{"compound": "Dy2O3", "space_group": "Ia-3", "system": "interstitial Mo", "method": "hybrid DFT (HSE06)", "remark": "a lower state may be missing; this method missed its lab check on levels", "emission width at 300 K (hole capture at charge +2) [eV]": 0.60}
{"compound": "monoclinic hafnium(IV) oxide", "space_group": "P21/c, monoclinic", "system": "arsenic at the oxygen position (AsO), O site in a shell of 3 Hf, mean radius 2.08 Å, charge states +5 and +4 with net moments of 0 μB and 1 μB respectively, the +4 state being metastable", "method": "HISS", "remark": "it has rearranged away from the named sites; one charge is never the lowest (negative U); the host also self-traps holes; such barriers missed their lab check, and real ones can be far lower", "classical capture barrier from the configuration-coordinate curves (hole capture at charge +4) [eV]": 0.15}
{"compound": "adsorbate-free W(110)", "system": "C atom (in C4H10AlO; bonded to 3 H and C; one of 2 alike) of reacted AlMe2(OiPr) (split into C4H10AlO (on W) and CH3 (on W)), adsorbed at a surface density of 0.88 × 10¹⁴ per cm²", "method": "RPBE ΔSCF on r²SCAN+rVV10 geometries", "remark": "its lab check passed, but had no case like this; other products may be lower", "core-level C 1s binding energy (from the Fermi level, calibrated to one measured line) [eV]": 284.82}
{"compound": "*CH2C(O)CHCHC(CC)CC → *CH2C(O)CHCC(CC)CC + *H over Ru(10-11)", "method": "rev-vdW-DF2", "remark": "not checked against measurements", "reaction energy (each species adsorbed separately) [eV]": 0.07}
{"compound": "AlN(10-10) with Al-NH2 and N-H surface groups, one on each top Al and N atom", "system": "reaction N-H* + N-Hf(NH2)3* → (N)2Hf(NH2)2* + NH3 (condensation; following N-H* + HfCl4 → N-HfCl3* + HCl and then N-HfCl3* + NH3 → N-HfCl2(NH2)* + HCl and then N-HfCl2(NH2)* + NH3 → N-HfCl(NH2)2* + HCl and then N-HfCl(NH2)2* + NH3 → N-Hf(NH2)3* + HCl; the grafted Hf is bonded to one NH and one NH2 of the surface), 0.93 nm² surface cell", "method": "HSE06-D3(BJ)//r²SCAN+rVV10", "remark": "not checked against measurements", "reaction energy (to the separated products) [eV]": 1.45, "reaction energy (to the separated products, at the best site found) [eV]": -0.30, "reaction energy (to the adsorbed products, before desorption) [eV]": 0.21, "desorption energy of the gaseous product [eV]": 1.25}
{"compound": "TiSi2", "space_group": "Fddd", "system": "C54 structure, axes b < a < c, in tension along [010], other stresses relaxed", "method": "DFT (PBEsol)", "remark": "the same calculation in r2SCAN missed its lab check", "ideal tensile strength (first peak of the true stress) [GPa]": 29.0}
{"compound": "amorphous SiO2 with 4.1 OH groups/nm²", "system": "N atom (in C2H6NSi; bonded to 2 C and Si; accepting an H bond from O) of the adsorbed product of the step O-SiH(NMe2)2* → O-SiH(NMeCH2)* + HNMe2 (earlier: SiH(NMe2)3 binds at O-H and loses NMe2 as HNMe2), adsorbed at a surface density of 0.69 × 10¹⁴ per cm²", "method": "PBEsol ΔSCF on r²SCAN+rVV10 geometries", "remark": "not checked against measurements; one small patch, and a learned potential made the glass; the surface is metastable, as it has a lower form; the product may have lower forms", "core-level N 1s binding-energy shift (relative to N bonded to 2 C and Si in gaseous SiH(NMe2)3) [eV]": 0.84}
{"compound": "adsorbed Al(N(CH3)2)(CH3)2 on the Al-terminated (110) facet of Al3Ti", "method": "rev-vdW-DF2", "remark": "this method missed its lab check; some starts fell apart, so it may be short-lived", "adsorption energy (negative if bound) [eV]": -1.69, "formation energy (against Al(s), CH4(g), NH3(g) and H2(g)) [eV]": 1.15}
{"compound": "zinc-blende cadmium monosulfide", "system": "germanium at the sulfur position (GeS), growth conditions chosen to minimise the dopant's formation energy, chemical potentials of 0 eV (Ge) and -1.61 eV (S) referenced to the elements", "method": "r²SCAN with HSE06 band edges", "remark": "not checked against measurements", "formation energy with Fermi level in mid gap [eV]": 2.43}
{"compound": "aqueous conversion of [Mg(H3SiO4)(H2O)5]⁺ (octahedral, singlet, ligand bound by 1 O, protonated at O ×3) to [Mg(H3SiO4)(H2O)4]⁺ (octahedral, singlet, ligand bound by 1 O and 1 OH, protonated at O ×2 and coordinated O)", "system": "balanced by liquid water; ligand, in any protonation state: silicate", "method": "r²SCAN-D4/SMD//B3LYP-D4 with no outer waters", "remark": "not checked against measurements", "standard Gibbs energy change at 25 °C [kJ/mol]": 17.6}
{"compound": "amorphous InGaZnO4 of low density (5.24 g/cm³)", "system": "O vacancy holding one H (charge 0; as H on metal; the missing O was bonded to 2 In and 1 Zn; nearest metals In at 1.8 Å, In at 1.9 Å, Zn at 2.2 Å, Zn at 2.5 Å and In at 3.5 Å)", "method": "HSE06 on r²SCAN geometries", "remark": "not checked against measurements; a learned potential made the glass; this form is never the stable one in HSE06", "standard deviation of the whole ESR pattern from In, Ga and H hyperfine splittings [mT]": 297.2, "standard deviation of the whole ESR pattern from In, Ga and H hyperfine splittings (without the nucleus that adds most) [mT]": 65.4, "participation ratio of the spin (as a share of a cell of about 170 atoms)": 0.047}
{"compound": "H-Si(100) surface (2×1, 1 H on each dimer atom)", "system": "etch step (*O)2(*SiH)SiH + F2(g) → (*O)(*SiH)SiHF + *OF (F2 breaking the Si-O back bond; O inserted in two of its back bonds), 1.18 nm² surface cell", "method": "HSE06-D3(BJ)//r²SCAN+rVV10", "remark": "its k-points omit Γ, so the gap may be too wide", "calculated gap of the thin slab with its surface states (before the step) [eV]": 2.23, "highest occupied level of the slab (before the step, relative to vacuum) [eV]": -5.53, "lowest unoccupied level of the slab (before the step, relative to vacuum) [eV]": -3.29, "calculated gap of the thin slab with its surface states (after the step, with any gaseous product gone) [eV]": 2.23, "highest occupied level of the slab (after the step, with any gaseous product gone, relative to vacuum) [eV]": -5.80, "lowest unoccupied level of the slab (after the step, with any gaseous product gone, relative to vacuum) [eV]": -3.57}
{"compound": "near-interface carbon interstitial in SiO2/4H-SiC(11-20)", "system": "in amorphous SiO2, 4.7 Å from interface 1, coordinated by 2 O and 1 Si in charge state +2 and by 1 O and 2 Si in charge state -2", "method": "hybrid DFT (HSE06)", "remark": "one site in one model", "net spin moment (charge state +2) [μB]": 0.00, "length of the C atom's shortest bond, to O (charge state +2) [Å]": 1.201, "intrinsic atomic orbital (IAO) charge of the C atom (charge state +2) [e]": 0.26}
{"compound": "gaseous CuCp", "system": "name: (cyclopentadienyl)copper", "method": "binary-encounter-Bethe (BEB) theory on Hartree-Fock orbitals with an ωB97M-V threshold", "remark": "not checked against measurements; Hartree-Fock's electronic state may differ from DFT's", "total electron-impact ionization cross section at 8 eV [Å²]": 0.126, "total electron-impact ionization cross section at 10 eV [Å²]": 0.941, "total electron-impact ionization cross section at 12 eV [Å²]": 1.68, "total electron-impact ionization cross section at 15 eV [Å²]": 2.82, "total electron-impact ionization cross section at 20 eV [Å²]": 5.09, "total electron-impact ionization cross section at 30 eV [Å²]": 8.71}
{"compound": "Ru_Mo defect 2.5 Å below the Mo(111) surface", "method": "r²SCAN+rVV10 on rescaled rev-vdW-DF2 geometries", "remark": "the same calculation in rev-vdW-DF2 missed its lab check on pure metals", "substitution energy (Ru taken from solid Ru, Mo returned to solid Mo) [eV]": 0.53, "segregation energy (from the like site 5.2 Å deep, negative if this site is favored) [eV]": -0.05}
{"compound": "reaction MoFCl3(g) + e⁻ → MoFCl2⁻(g) + Cl(g)", "method": "PBE0-D3(BJ)//ωB97X-D3(BJ)", "remark": "not checked against measurements", "thermochemical threshold energy at 0 K [eV]": 1.34}
{"compound": "the gas-phase reaction SnF4(AsH3) → SnF4 + AsH3", "method": "CCSD(T)//PBE0-D3(BJ)", "remark": "not checked against measurements", "bond dissociation enthalpy at 298 K [kJ/mol]": 35.6}
{"compound": "Zr substituting for Ni at the Σ3 (112)[1-10] symmetric tilt grain boundary in CsCl-type NiAl", "system": "substituting for Ni 1.3 Å from the boundary plane, one solute atom per 0.80 nm²", "method": "DFT (r2SCAN)", "remark": "not checked against measurements", "segregation energy from a substitutional site in bulk NiAl (negative if bound) [eV]": -0.82}
{"compound": "a free-standing (111) film of 5 cation layers cut from polar orthorhombic (Pca21) Hf0.5Zr0.5O2", "system": "polar axis c, Hf and Zr in alternate planes, at +3% biaxial strain, bare", "method": "r²SCAN+rVV10", "remark": "this method missed its lab check", "change from the bulk in the spacing between cation layers 1 and 2 (counted from the polarization's positive face) [%]": -2.1, "change from the bulk in the spacing between cation layers 2 and 3 (counted from the polarization's positive face) [%]": -0.1, "change from the bulk in the spacing between cation layers 3 and 4 (counted from the polarization's positive face) [%]": -0.9, "change from the bulk in the spacing between cation layers 4 and 5 (counted from the polarization's positive face) [%]": -1.9}
{"compound": "Hf", "space_group": "P63/mmc", "system": "Nb on Hf's site at the I2 stacking fault on (0001)", "method": "DFT (r2SCAN)", "remark": "not checked against measurements", "segregation energy (on the site nearest the fault plane, negative if bound) [eV]": -0.182}
{"compound": "tetragonal (P42/nmc) ZrO2", "system": "clamped to the polar phase's (101) plane at +2% biaxial strain, in its own lowest orientation", "method": "DFT-LDA", "remark": "the same calculation in r2SCAN+rVV10 missed its lab check", "mean static permittivity (at fixed strain)": 42.7, "static permittivity normal to the film (at fixed strain, with its fourfold axis at about 45° to the film's normal)": 34.0, "lowest principal static permittivity (at fixed strain)": 19.1, "middle principal static permittivity (at fixed strain)": 52.1, "highest principal static permittivity (at fixed strain)": 56.9}
{"compound": "gaseous Cu(acac)(PH3)", "system": "name: (acetylacetonato)(phosphine)copper", "method": "binary-encounter-Bethe (BEB) theory on Hartree-Fock orbitals with an ωB97M-V threshold", "remark": "not checked against measurements; its ionization threshold is unsure; Hartree-Fock's electronic state may differ from DFT's", "peak total electron-impact ionization cross section [Å²]": 20.5, "electron energy at the peak of the ionization cross section [eV]": 88}
{"compound": "SiClOC(CH3)(CHC(CH3)(O))/NiSi(111) (Ni/Si termination)", "method": "rev-vdW-DF2", "net Bader charge on the adsorbate [e]": -2.48, "work function change on adsorption (one adsorbate per 1.16 nm²) [eV]": -0.03, "highest harmonic wavenumber of the adsorbate [cm-1]": 3059}
{"compound": "H interstitial near the Al2O3/GaN(0001) interface", "system": "3.7 Å from interface 1 into the amorphous Al2O3 layer, Ga-polar GaN(0001) in contact with a-Al2O3, +1 charge state bonded to 1 O, -1 charge state bonded to 1 Al", "method": "TASK", "remark": "one site in one model; its depth differs with its charge; the same calculation in HSE06 missed its lab check", "effective correlation energy U (charge 0) [eV]": -4.04}
{"compound": "free-standing θ-Al2O3(100) slab (C2/m) with 6 cation layers", "system": "indexed on a 11.8 × 2.9 × 5.6 Å cell, 2×1 cell, with 1 × (O added as a peroxide) on each face per 33 Å² cell", "method": "PBEsol on r²SCAN+rVV10 geometries", "remark": "not checked against measurements", "surface energy (mean of both faces, relative to the crystal and free O2 at 0 K) [J/m2]": 1.18, "energy relative to the bulk α (corundum, R-3c) phase and free O2 at 0 K [meV per cation]": 294.6, "energy of the crystal that it was cut from relative to the bulk α (corundum, R-3c) phase [meV per cation]": 94.7, "energy change from the bare film (per O added as a peroxide, taking up O2, negative if favorable) [eV]": 0.913, "magnitude of the difference between its faces' vacuum levels [eV]": 0.00}
{"compound": "gas-phase EI fragmentation pathway Ge(SH)2 + e⁻ → [Ge(SH)]⁺ + SH + 2e⁻", "method": "B2GP-PLYP-D3(BJ)//ωB97X-D3(BJ)", "remark": "not checked against measurements", "thermochemical threshold energy at 0 K [eV]": 10.56}
{"compound": "an isolated pair of neutral Rh and Tl atoms", "system": "lowest electronic state found, the interaction energy over the bare nuclei's repulsion", "method": "scalar-relativistic r²SCAN", "remark": "not checked against measurements; lacks spin-orbit coupling, which matters here", "screening function (1.1 Å apart)": 0.00403, "screening function (1.2 Å apart)": 0.00287, "screening function (1.3 Å apart)": 0.00203, "screening function (1.4 Å apart)": 0.00141, "screening function (1.5 Å apart)": 0.000962, "screening function (1.6 Å apart)": 0.000639}
{"compound": "4L MoS2 (AbA/BcB/CaC/AbA)", "system": "site letters run upward, anions uppercase, external field D/ε0 measured along the upward normal, nuclei fixed, step = V_above − V_below in vacuum once the external field's own potential is taken out", "method": "HSE06 on r²SCAN+rVV10 geometries", "remark": "not checked against measurements", "electrostatic potential step at -2 V/nm [mV]": -4213.3, "electrostatic potential step at 0 V/nm [mV]": -152.8, "electrostatic potential step at 2 V/nm [mV]": 3907.7}
{"compound": "O_i in a-In-Ga-O (In:Ga = 2:1)", "system": "peroxide dumbbell when relaxed at charge 0, O–In 2.26/2.35 Å at one end, O–Ga 1.93 Å and O–In 2.21/2.40 Å at the other", "method": "DFT (r2SCAN)", "remark": "a learned potential made the glass; not checked against measurements, and a related check on crystals missed; a single hole may be bound too weakly; one site in one model", "transition level below conduction band (0/-1) [eV]": 1.01, "transition level above valence band (0/-1) [eV]": 0.54}
{"compound": "amorphous mixed oxide of indium, gallium and zinc in the atomic proportions 4:2:3", "system": "Ga atom (bonded to 4 O at 1.85 to 1.87 Å), quenched structure 4, no defects", "method": "HSE06 on r²SCAN geometries", "remark": "such values missed their lab check; a learned potential made the glass", "quadrupole coupling C_Q of ⁷¹Ga [MHz]": 41.0}
{"compound": "HfO2 in the polar orthorhombic Pca2_1 structure with Mo replacing 6.25% of the cations and 3.12% of the cation sites left empty for charge compensation", "system": "stress-free cell, one SQS of composition Hf29Mo2O64, uniform +P to -P reversal, polar ↔ spacer layers", "method": "HSE06 on r²SCAN+rVV10 geometries", "remark": "another path to the same state is lower", "calculated band gap (at the transition state) [eV]": 3.31}